First-principles data

| compound | case | method | remark | oxygen-17 quadrupolar coupling C_Q [MHz] | quadrupolar asymmetry |
|---|---|---|---|---|---|
| amorphous InGaZnO4 of low density (4.75 g/cm³) | O atom (of a hydroxyl; neighbours Ga at 2.07 Å (which has 5 O), Zn at 2.15 Å (4 O), In at 2.46 Å (5 O); H at 0.970 Å; 0.97 Å from the defect) at interstitial H (charge -1; as a hydroxyl; nearest metals Ga at 2.4 Å, Zn at 2.6 Å, In at 2.8 Å, Zn at 3.3 Å and Zn at 3.4 Å) | HSE06 on r²SCAN geometries | such values missed their lab check; a learned potential made the glass; metals trap two of the electrons, and in HSE06 such forms are almost never as stable as charge +1; includes a lasting rearrangement of the glass | -5.68 | 0.60 |